DFT results

With DFT-r2SCAN, we obtain for TiZr2HfO8 (P2/m, #10) a lattice parameter a of 4.784 Å, a b of 3.185 Å, a unit cell dimension c of 9.578 Å, a crystallographic density Dx of 6.107 g/cm3, an average nearest-neighbor distance ⟨dNN⟩ of 2.037 Å and a ∠(a, c) of the conventional cell of 90.48 °.
With CHGNet 0.3.0 (machine-learned potential), we obtain for Sn3SSeTe (I4mm, #107) (ε_biax = -1% in the (100) plane) a ΔE vs. the undeformed cell of 0.257 meV per atom and an avg. in-plane stress (+ = tension) of -0.127 GPa.
With MS2, we obtain for Al2PSb (P3m1, #156) (-1% uniaxial deformation along [11-20]) a hole conductivity effective mass (directional harmonic mean) of 0.296 m0.
Calculations on GeSi11 (Pmm2) (+3% uniaxial strain along [010]) with GFN1-xTB (tight binding) (remark: without LO-TO splitting) yield a highest optical phonon frequency at Γ of 438 cm-1.
Calculations on SnZn4SiO8 (F-43m, #216) (+3.6% shear, axes [110] and [001]) with DFT-r2SCAN (remark: doubtful) yield a hole conductivity effective mass (directional harmonic mean) of 2.369 m0.
With DFT-PBE, we obtain for AlY3O6 (Cm, #8) (ε_biax = +1.2% in the (001) plane) an electron effective mass of 0.45 m0.
Calculations on a 2D slab of In2TeSe with r2SCAN+D3(BJ) (remark: doubtful) yield a conduction band minimum below the vacuum level of 4.01 eV.
With PET-MAD-S 1.6 (machine-learned potential), we obtain for Sn2GeSi (P-4m2, #115) a K0 of 54 GPa.
With SevenNet-l3i5 (machine-learned potential), we obtain for Nb5B2Si T2 phase a volume per atom of 14.4 Å3/atom.
Calculations on WNb3O8 (Cmmm, #65) with CHGNet 0.3.0 (machine-learned potential) (remark: doubtful: it relaxed to a cell whose proportions differ from the given one's by over 8%) yield a volume per atom of 12.5 Å3/atom.
Calculations on Pt3CoHf2Si4 (C222, #21) with DFT-PBEsol yield a net spin moment of 0.08 μ_B/atom.
Calculations on Sn2CdBaO6 (R3, #146) with HSE06@PBE yield a calculated direct gap Eg,dir of 2.816 eV.